Computed values

Formula & Space group & System & Functional & Remark & Result \\
\hline
PdNiSi2 & Pmn21 & (010) surface, 16.1 Å film & WC & - & average DOS within approximately ±0.2 eV of the Fermi level 0.395 states/eV per atom \\
CMoW (001) surface & P2$_1$2$_1$2 & 18.1-Å-thick slab & PBEsol & - & average DOS within approximately ±0.2 eV of the Fermi level 0.582 states/eV per atom \\
TiNbCN & R3m & - & r2SCAN & - & average DOS within approximately ±0.2 eV of the Fermi level 0.335 states/eV per atom; ⟨v$_F$⟩ 6.461 10⁵ m/s \\
α-NbPd$_3$ & - & - & PBEsol & - & average DOS within approximately ±0.2 eV of the Fermi level 0.497 states/eV per atom; ⟨v$_F$⟩ 4.439 10⁵ m/s \\
GeMgMn (001) surface & P4/nmm & 19.3-Å-thick slab & PBE+D2 & - & average DOS within approximately ±0.2 eV of the Fermi level 0.567 states/eV per atom; largest local magnetic moment (spin contribution) 2.067 μ_B \\
CaGa2C2 & P2/m & (110) surface, 10.2 Å film & r2SCAN+rVV10 & - & average DOS within approximately ±0.2 eV of the Fermi level 0.218 states/eV per atom \\
C$_2$TaZr (110) surface & P4/mmm & 4.6-Å-thick slab & r2SCAN & - & average DOS within approximately ±0.2 eV of the Fermi level 0.290 states/eV per atom \\
CoCuAl3 & P3m1 & - & LDA & - & average DOS within approximately ±0.2 eV of the Fermi level 0.276 states/eV per atom; G$_{VRH}$ 92.81 GPa; isotropic Young's modulus in the Voigt–Reuss–Hill (VRH) scheme 228.1 GPa; single-crystal elastic constant C11 258.6 GPa; single-crystal elastic constant C12 88.06 GPa; single-crystal elastic constant C13 66.43 GPa \\
FeAl & Pm-3m & (110) surface, 6.1 Å film & PBEsol & - & average DOS within approximately ±0.2 eV of the Fermi level 1.298 states/eV per atom; spin polarization P close to the Fermi level -70.47 %; largest local magnetic moment (spin contribution) 1.888 μ_B \\
Co$_2$Fe$_2$Ni (001) surface & C2/m & 16.4-Å-thick slab & vdW-DF-C09 & - & average DOS within approximately ±0.2 eV of the Fermi level 1.074 states/eV per atom; spin polarization P close to the Fermi level -66.63 %; largest local magnetic moment (spin contribution) 3.017 μ_B \\
CoCu & P-6m2 & (11-20) surface, 8.6 Å film & PBEsol & - & average DOS within approximately ±0.2 eV of the Fermi level 1.053 states/eV per atom; spin polarization P close to the Fermi level -73.41 %; largest local magnetic moment (spin contribution) 1.802 μ_B \\
Ti2SiGe & C2/m & - & LDA & - & average DOS within approximately ±0.2 eV of the Fermi level 0.476 states/eV per atom; ⟨v$_F$⟩ 3.713 10⁵ m/s \\
MnP-type PW (100) surface & - & 11.5-Å-thick slab & PBE & - & average DOS within approximately ±0.2 eV of the Fermi level 0.487 states/eV per atom \\
BFe (001) surface & Pnma & 7.9-Å-thick slab & LDA & doubtful & average DOS within approximately ±0.2 eV of the Fermi level 0.705 states/eV per atom \\
AgCo & P-6m2 & - & PBE & doubtful & average DOS within approximately ±0.2 eV of the Fermi level 0.983 states/eV per atom \\
Co2AgCu & Cm & (010) surface, 7.7 Å film & PW91 & - & average DOS within approximately ±0.2 eV of the Fermi level 0.960 states/eV per atom; spin polarization P close to the Fermi level -66.84 %; largest local magnetic moment (spin contribution) 1.792 μ_B \\
Zr2Si & I4/mcm & (100) surface, 6.6 Å film & PBE & - & average DOS within approximately ±0.2 eV of the Fermi level 0.901 states/eV per atom \\
AsGa$_2$InSb$_2$ & P3m1 & - & BLYP & - & average DOS within approximately ±0.2 eV of the Fermi level 0.077 states/eV per atom \\
Zn & - & (0001) film, thickness ~7 Å, Al replacing the outermost Zn atoms & MS2 & - & average DOS within approximately ±0.2 eV of the Fermi level 0.455 states/eV per atom \\
B$_2$CTe & R3m & sheet, 2-layer slab & rVV10 & - & average DOS within approximately ±0.2 eV of the Fermi level 0.253 states/eV per atom \\
HfSnSe4 & C2/m & sheet, 2 layers & PBE+D3(BJ) & - & average DOS within approximately ±0.2 eV of the Fermi level 0.219 states/eV per atom \\
InN$_2$Y & P4/mmm & - & WC & doubtful & average DOS within approximately ±0.2 eV of the Fermi level 0.028 states/eV per atom \\
CNTi$_2$ & P-3m1 & - & r2SCAN & - & average DOS within approximately ±0.2 eV of the Fermi level 0.371 states/eV per atom; ⟨v$_F$⟩ 4.182 10⁵ m/s \\
AlCo$_2$ (11-20) surface & P-3m1 & 4.0-Å-thick slab & r2SCAN & - & average DOS within approximately ±0.2 eV of the Fermi level 0.746 states/eV per atom; spin polarization P close to the Fermi level -47.30 %; largest local magnetic moment (spin contribution) 1.868 μ_B \\